First-principles data

formula, symmetry, system, method, remark, result
O(ads) on Ru(0001) precovered with C5H5 at 1.3 groups/nm², -, surface cell area 1.59 nm², r2SCAN+rVV10//rev-vdW-DF2, the same calculation in rev-vdW-DF2 missed its lab check on clean surfaces, formation energy (against H2O(g) and H2(g)) -0.67 eV
TiSi2, "Fddd, orthorhombic", "0.2 at.% Ti-rich, lattice parameters ordered a < b < c", PBEsol + transition-state theory with r2SCAN vibrations, the same calculation in r2SCAN missed its lab check on diffusion in compounds; leaves out a mechanism that could be faster; a lower path may exist, Arrhenius activation energy at 300 °C of the net-transport (not tracer) diffusivity of Si (along c) 2.63 eV; log10 of the net-transport (not tracer) diffusivity of Si in cm²/s at 100 °C (along c) -37.0; log10 of the net-transport (not tracer) diffusivity of Si in cm²/s at 300 °C (along c) -24.6; log10 of the net-transport (not tracer) diffusivity of Si in cm²/s at 400 °C (along c) -21.2
wurtzite Al0.67Sc0.33N with Ge on 18.8% of the cation sites and compensating vacancies on 6.25% of the cation sites, -, "stress-free, one quasi-random Al20Sc16Ge9N48 cell", DFT (LDA), not checked against measurements, lattice constant a 3.278 Å; lattice constant c 4.863 Å
β-Si3N4, -, "interstitial H atom paired with an interstitial O atom (H(i)–O(i)), global-minimum configuration found for each charge state", hybrid DFT (HSE06), not checked against measurements, "relaxation volume (charge +1, Fermi level at the valence band top) 3.4 Å³; relaxation volume (charge +1, Fermi level at the conduction band bottom) 5.6 Å³; slope of the formation energy with tensile biaxial strain in the (001) plane (charge +1, Fermi level at the valence band top) -110 meV/%; slope of the formation energy with tensile strain under uniaxial stress along [100] (charge +1, Fermi level at the valence band top, minimum over orientations) -70 meV/%; slope of the formation energy with tensile strain under uniaxial stress along [100] (charge +1, Fermi level at the valence band top, maximum over orientations) -5 meV/%"
gaseous sulfur dioxide (SO2), -, "O atom (bonded to S; one of 2 alike), isolated molecule", r2SCAN on r2SCAN+rVV10 geometries, -, "Bader charge of O (ground state) -1.18 e; Bader charge of O (with the core hole, counting its charge) -0.65 e"
the reaction Ta(NH2)Cl3* → Ta(NH2)Cl2* + Cl* on N-terminated ε-TaN(10-11), -, -, optB88-vdW//rev-vdW-DF2, this method puts whole depositions too far uphill, reaction energy (each species adsorbed separately) -0.63 eV
amorphous In-Ga-Zn oxide (In:Ga:Zn = 1:3:6), -, "O atom (bonded to 2 Ga and 2 Zn; 2.53 Å from the defect) at interstitial H (charge +1; as a hydroxyl; nearest metals Zn at 2.4 Å, Ga at 2.4 Å, Ga at 2.5 Å, Ga at 2.5 Å and Zn at 2.6 Å)", HSE06 on r2SCAN geometries, such values missed their lab check; a learned potential made the glass; includes a lasting rearrangement of the glass, quadrupole coupling C_Q of ¹⁷O 2.86 MHz
amorphous TiSi2O6, -, "one H2 molecule, at one cell's bottleneck, in a ring of 3 Ti, 3 Si and 6 O atoms, centred 2.16 Å from the nearest atom of the undisturbed glass, closest contact H to O 2.19 Å", r2SCAN+rVV10, not checked against measurements; a learned potential made the glass, "barrier to permeation (highest point of the easiest path through the glass, relative to the free gas) 0.42 eV; barrier to diffusion (highest point of the easiest path through the glass, relative to the lowest site) 0.56 eV; zero-point correction to the barrier to permeation 0.12 eV"
the reaction SiClI2* → SiI2* + Cl* on Si-terminated tetragonal WSi2(112), -, -, harmonic transition-state theory on RPBE//rev-vdW-DF2, no saddle was found on the path, log10 of the forward rate constant in s⁻¹ (200 °C) 7.9; log10 of the forward rate constant in s⁻¹ (300 °C) 8.9; log10 of the forward rate constant in s⁻¹ (400 °C) 9.6
CH3CH(CH3)OH adsorbed on Ir(111), -, -, optB88-vdW//rev-vdW-DF2, the same calculation in rev-vdW-DF2 missed its lab check, "adsorption energy (negative if bound) -0.91 eV; formation energy (against CH4(g), H2O(g) and H2(g)) 1.21 eV"
"aqueous conversion of [La(NH2OH)(H2O)7]³⁺ (dodecahedral, singlet, ligand bound by 1 O on N, protonated at amine N) to [La(NH2OH)(H2O)8]³⁺ (tricapped trigonal prismatic, singlet, ligand bound by 1 O on NH, protonated at coordinated O on N)", -, "balanced by liquid water; ligand, in any protonation state: hydroxylamine", ωB97M-V/SMD//B3LYP-D4 with 12 explicit outer waters and a learned potential's vibrations, not checked against measurements; unsure by about 10 kJ/mol, standard Gibbs energy change at 25 °C 22.0 kJ/mol
clean Cu(100), -, "ordered monolayer of the phosphonic acid C10H6F17O3P (R-PO(OH)2 → RPO3H* + ½ H2, R = 1H,1H,2H,2H-perfluorodecyl), areal density 2.25 nm⁻², 1-molecule supercell", rev-vdW-DF2, not checked against measurements, "reaction energy per molecule (from the uncoated surface and the gas, negative if favourable) -2.08 eV; reaction energy per area (from the uncoated surface and the gas, negative if favourable) -4.7 eV/nm²; work function of the uncoated surface 4.81 eV"